DFT results

When tetragonal Ba2CuIrO6 [I4/m] ((100) biaxial strain, ε = +1%) is calculated with PBEsol (remark: doubtful), the magnetic moment per atom is 0.3 μB/atom.

We ran r2SCAN on hexagonal GeN2V3 [P6_3/mmc] (in the unit cell of Ti3GeN2) (remark: doubtful) and found that its magnetic moment per atom is 0.3 μB/atom.

When tetragonal CoF6Sn [I4/m] (collinear AFM, moments changing sign from one (110) plane to the next) is calculated with vdW-DF-cx, the magnetic moment per atom is 0.0 μB/atom.

We ran HISS on orthorhombic S8TiV2W [Pmm2] and found that its magnetic moment per atom is 0.2 μB/atom.

We ran MS-B86bl on hexagonal Co4NiRu [P-6m2] and found that its magnetic moment per atom is 1.2 μB/atom.

When trigonal S3Se5Ti3V [P3m1] (in the unit cell of Mo3VS3Se5) is calculated with GAM, the magnetic moment per atom is 0.1 μB/atom.

When monoclinic NbTaTe8VW [Cm] (under biaxial strain of +4.5% in the (100) plane, other dimensions fixed) is calculated with r2SCAN, the magnetic moment per atom is 0.2 μB/atom.

We ran SOGGA on tetragonal CoHfInTi [P4mm] (+1% strain applied along the [110] axis) and found that its magnetic moment per atom is 0.0 μB/atom.

When CuV2O6 [P-1] (-2% uniaxial strain along [001]) is calculated with HSE06, the magnetic moment per atom is 0.1 μB/atom.

We ran HSE06 on Ba3SrMn2O6 [C2] (on the lattice of Ba3SrCu2O6) and found that its magnetic moment per atom is 0.6 μB/atom.

We ran PBEsol on cubic FeGaTi2 [F-43m] (in the unit cell of Mn2FeGa) (remark: doubtful) and found that its magnetic moment per atom is 0.0 μB/atom.

We ran LDA on trigonal Al3Mn4Ti2 [P-3m1] and found that its magnetic moment per atom is 0.3 μB/atom.

We ran r2SCAN on YReFe4 [F-43m] and found that its magnetic moment per atom is 1.7 μB/atom.

We ran r2SCAN on tetragonal Ag2CrPd9 [P4/mmm] (collinear AFM, moments changing sign from one (001) plane to the next) (remark: doubtful) and found that its magnetic moment per atom is 0.0 μB/atom.

When tetragonal oxygen [P4_2/mnm] (4 GPa) is calculated with r2SCAN+D4, the magnetic moment per atom is 1.0 μB/atom.

When rhombohedral AgCo [R-3m] (2 GPa) is calculated with HSE06, the magnetic moment per atom is 1.0 μB/atom.

When orthorhombic As2CrMn [Pmn2_1] ((100) biaxial strain, ε = +1%) is calculated with PBEsol, the magnetic moment per atom is 0.7 μB/atom.

When β-uranium(V,VI) oxide is calculated with r2SCAN, the magnetic moment per atom is 0.2 μB/atom.

When hexagonal PtSnU [P-62m] (+1.5% [1-100] uniaxial strain, lateral dimensions fixed) is calculated with HSE06, the magnetic moment per atom is 1.0 μB/atom.

We ran r2SCAN on tetragonal MnPd9V2 [P4/mmm] (in the unit cell of Nb2MnPd9) and found that its magnetic moment per atom is 0.6 μB/atom.

We ran LDA on Sr2CoZnO2S2 [P3m1] (on the lattice of Sr2CoZnO2Se2) and found that its magnetic moment per atom is 0.4 μB/atom.

When AgFeS2 [P63/mmc] is calculated with HSE06, the magnetic moment per atom is 0.2 μB/atom.

When orthorhombic Ag3Pt3Ru2 [Pmm2] is calculated with PBEsol, the magnetic moment per atom is 0.3 μB/atom.

When orthorhombic CoFeMnPt [Imm2] is calculated with BEEF-vdW, the magnetic moment per atom is 0.0 μB/atom.